{"formula": "h-boron nitride", "case": "N_B–v_B, at the measured lattice, charge +1, spin 1, about C2v symmetry, nucleus: B with 3 N at 1.47 to 1.48 Å, 2.46 Å from the atom with the most spin", "xc": "HSE06", "remark": "in a test radical the isotropic part was over 25% off the all-electron value", "principal ¹¹B hyperfine value (smallest in size) [MHz]": 2.13, "principal ¹¹B hyperfine value (middle in size) [MHz]": -2.29, "principal ¹¹B hyperfine value (largest in size) [MHz]": -2.42, "core-polarization part of the isotropic ¹¹B hyperfine coupling [MHz]": -2.80}